Simulation summary

Mo2C in Pbcn, Ta migration by the vacancy mechanism, on Mo's site, paired with a vacancy of Mo, axes a < c < b
functional: RPBE on r2SCAN geometries
remark: not checked against measurements
binding energy of the solute–vacancy pair (positive values mean binding): 0.02 eV

wurtzite GaN in P6_3mc, hexagonal, defect pair of a gallium vacancy and silicon on the gallium site (V_Ga–Si_Ga), charge -2, C1 symmetry, local vibrational mode: the 3rd highest of 6 found about its light atoms, mainly a stretch of N-Si
functional: r²SCAN
remark: the defect has a further local mode, which wasn't calculated; may lie within the host's longitudinal optical band
harmonic frequency: 752 cm^-1